Calculated properties

TASK gives Cs2SrSn2Se4 [C2/m, No. 12] an electron effective mass of 0.44 m_e.
DFT-r2SCAN gives SrCdSn2O6 [R3, No. 146] a transverse speed of sound in a polycrystal of 2.816 km/s and an elastic Debye temperature of 391.0 K.
DFT (LDA) predicts that Mg2Cd2Se2TeS [P1, No. 1] (remark: doubtful: it includes the strain energy of another functional's geometry) has an energy of mixing from MgCdSeTe and MgCdSeS in the Cc structure of 12.51 meV/atom.
DFT-PBEsol gives HgScAu2Si2 [P-6m2, No. 187] (+1.5% (0001) biaxial strain) a volume of 18.1 Å³/atom.